Within DFT (PBEsol), neutral Na_Sr in NaSr2RuO6 (P21/c) (supercell of 40 atoms) (remark: doubtful: the moment doesn't fit the electron count, so bands are partly filled on this k-mesh) is found to have a net spin magnetic moment per cell of 2.223 Bohr magnetons and a largest local spin magnetic moment μ_spin of 0.321 Bohr magnetons.

Within optPBE-vdW, neutral Va_Fr in FrNbOBr4 (C2) (35-atom cell, chemical potentials of the pure elements) (remark: doubtful: it includes the strain energy of another functional's geometry) is found to have an energy of formation of 4.53 eV.

Within DFT-LDA, Ag2ZnSiO4 (I-4) (remark: doubtful: it includes the strain energy of another functional's geometry) is found to have a ΔE_f of -1.64 eV per atom.

Li2YLuPt2Ge2 (P-4m2) was studied in DFT (PBEsol), where its average volume per atom equals 16.5 Å³ per atom.

Within r2SCAN+SOC, a (101)-oriented Nb4WGe3 surface (I4/mcm) (11.4 Å thick layer) (remark: doubtful: it includes the strain energy of another functional's geometry) is found to have a surface energy γ of 1.98 J m-2.

A freestanding sheet of PtPd2Te3Se3 was studied in HSE12, where its computed largest eigenvalue gap in the neighborhood of the Fermi level equals 1.216 eV and its computed highest occupied to lowest unoccupied eigenvalue gap equals 1.216 eV.

ordered Ta0.75Nb0.25O2F (Pmm2) was studied in SevenNet-0 (machine-learned potential), where its average volume per atom equals 15.7 Å³ per atom.

Within hybrid DFT (HSE06), a (100)-oriented HfNiGe2 surface (P4/nmm) (5.7 Å thick layer) (remark: doubtful: it includes the strain energy of another functional's geometry) is found to have a surface energy γ of 1.83 J m-2.